DFT results

crystal, space group, case, functional, remark, result, expt.
AlGa2P2Sb, Cm, -, DFT-LDA, -, polycrystalline transverse sound velocity 3.233 km s⁻¹; Debye temperature from elastic constants 380.1 K, -
MgGeTeO6, P312, -, SevenNet-l3i5+D3(BJ) (machine-learned potential), -, E_form -1.71 eV atom⁻¹, -
TiSi2C3, P63mc, -, DFT-LDA, -, directional harmonic mean hole mass ⟨1/mh*⟩⁻¹ 0.747 m0, -
Ge2S3Se, P-3m1, -, r²SCAN+D3(BJ), -, theoretical density 4.315 g/cm³; average nearest-neighbor distance 2.431 Å; length of lattice vector a 6.907 Å; lattice parameter c 5.969 Å; mean bond length between the Ge site and its 6 nearest neighbours 2.440 Å, -
Co2HfSi2, I4/mmm, +1.5% biaxial strain in the (100) plane, r2SCAN meta-GGA, -, atomic volume 13.3 Å^3/atom, -
Bi2Te3, R3m, -, r²SCAN+D3(BJ), -, theoretical density 7.521 g/cm³; average nearest-neighbor distance 3.096 Å; length of lattice vector a 4.372 Å; lattice parameter c 32.04 Å; closest interatomic contact involving bismuth 3.051 Å, Bi2Te3 (R-3m): density = 7.7 g/cm³ (300 K)
YFe2Ga2C, P4/mmm, -, MACE-MPA-0 (machine-learned potential), -, lowest zone-centre optic mode frequency (negative when imaginary) 84.72 cm⁻¹, -
SiGe, R-3m, -, r²SCAN+SOC, -, atomic volume 21.4 Å^3/atom, -
Ta5Pt, Cmmm, -, EAM (force field), -, atomic volume 17.9 Å^3/atom, -
PNO2F6, C2/m, at a pressure of 3 GPa, rVV10, without LO-TO splitting, ω_max(Γ) 2313 cm⁻¹, -
Co3SiAl2, P4/mmm, -, HSE12, -, calculated bandgap 0.00 eV, -
ZrAuIn2, P4/mmm, -, PET-OMat-S (machine-learned potential), -, atomic volume 21.0 Å^3/atom, -
Ti4BN3, Pm-3m, -, DFT (PBEsol), -, room-temperature resistivity 22.9 μΩ cm, -
AgLaCu, P4/nmm, -, HSE06 hybrid DFT, without LO-TO splitting, ω_max(Γ) 125 cm⁻¹, -
Al2BP2As, P3m1, -0.5% (0001) biaxial strain, PET-MAD-S 1.6+D3(BJ) (machine-learned potential), -, atomic volume 17.9 Å^3/atom, -
YWN3, R3c, at 2.5 GPa, r2SCAN meta-GGA, -, calculated bandgap 1.88 eV, -
InSnSb, P3m1, -, DFT-LDA, without LO-TO splitting, ω_max(Γ) 124 cm⁻¹, -
Al6P2AsSb3, P3m1, +3% biaxial (11-20) strain at constant perpendicular cell length, DFT-LDA, doubtful: the gap is so narrow that the bands may be crossed or inverted, calculated bandgap 0.05 eV, -
Li4SrSb2, R-3m, -, SCAN+rVV10, -, atomic volume 23.0 Å^3/atom, -
Ti4CN3, Pmmm, -, HISS, -, lowest zone-centre optic mode frequency (negative when imaginary) 169.1 cm⁻¹, -
CdGaSbTe, R3m, -, PET-OMAD-S (machine-learned potential), -, elastic constant C44 18.58 GPa; νH 0.283; aggregate compressional wave velocity VP 3.471 km s⁻¹; polycrystalline transverse sound velocity 1.910 km s⁻¹; Debye temperature from elastic constants 201.2 K, -
MgHfZrZn, P4mm, -, PET-OMat-S (machine-learned potential), -, elastic constant C44 59.79 GPa; νH 0.263; aggregate compressional wave velocity VP 4.120 km s⁻¹; polycrystalline transverse sound velocity 2.336 km s⁻¹; Debye temperature from elastic constants 282.6 K, -
Ti2ZrVGe2, P-4m2, -1% biaxial strain in the (001) plane, HSE06 hybrid DFT, without LO-TO splitting, ω_max(Γ) 354 cm⁻¹, -
D0a NbNi3, -, uniaxial strain ε = +2% along [010], HSE06 hybrid DFT, -, density of states N(E) averaged over approximately EF ± 0.2 eV 0.416 states/eV per atom; E(ε) − E(0) 4.505 meV atom⁻¹; applied uniaxial stress (σ > 0 for tension) 5.793 GPa, -